Calculated properties

We ran HSE06 on a neutral Nb-on-Hf antisite (Nb_Hf) in hafnium niobium nitride (HfNbN2) (Pbcm) (supercell size: 32 atoms, reference: pure elements) (remark: doubtful: it includes the strain energy of another functional's geometry) and found that its energy of formation is 1.12 eV.

We ran r2SCAN+rVV10 on a neutral P-on-Al antisite (P_Al) in AlIn3P3Sb (Cm) (supercell size: 32 atoms, reference: pure elements) and found that its energy of formation is 2.51 eV.

When a neutral Al-on-Ga antisite (Al_Ga) (site 2 of 3) in gallium aluminum antimonide (Ga2AlSb3) (Pmm2) (supercell size: 24 atoms, reference: pure elements) is calculated with PBEsol, the energy of formation is 0.01 eV.

When a neutral Rb monovacancy (V_Rb) in rubidium silver chloride (Rb2AgCl7) (C2/m) (supercell size: 40 atoms, reference: pure elements) is calculated with HSE06 (remark: doubtful: it includes the strain energy of another functional's geometry), the energy of formation is 5.94 eV.

When a neutral Sr monovacancy (V_Sr) (5-fold site) in FO3ScSr2 (P4/nmm) (supercell size: 28 atoms, reference: pure elements) is calculated with SevenNet-l3i5 (machine-learned potential), the energy of formation is 7.77 eV.

We ran PET-MAD-S 1.6 (machine-learned potential) on a neutral La monovacancy (V_La) (next to 3 Bi and 3 Te) in Bi3La8SeTe4 (R-3m) (supercell size: 32 atoms, reference: pure elements) and found that its energy of formation is 2.25 eV.

When a neutral W monovacancy (V_W) (next to 2 Ge and 8 Si) in GeMoSi7W3 (Imm2) (supercell size: 36 atoms, reference: pure elements) is calculated with PBEsol, the energy of formation is 2.86 eV.

We ran GAM on a neutral Ni monovacancy (V_Ni) (site 2 of 5) in Mo-Ni-Ga compound MoNi14Ga (P4/mmm) (supercell size: 32 atoms, reference: pure elements) (remark: doubtful: it includes the strain energy of another functional's geometry) and found that its energy of formation is 1.78 eV.